Computed values

[r2SCAN+rVV10] methylated amorphous SiO2 (a model of SiOCH), with 2.8 Si-CH3 and 1.4 OH per nm², carrying the product of O-H* + Ru(C6H6)(chd) → O-Ru(C6H6)(chd·H)*, reaction Ru(C6H6)(chd·H)* + H2 → Ru(chd·H)(H2)* + C6H6 (with further changes of bonds), 1.45 nm² cell (remark: one patch of a glass that a learned potential made; other bonds change too; the slab may have a lower form): d(Ru–H) of the new bond in the product = 1.75 Å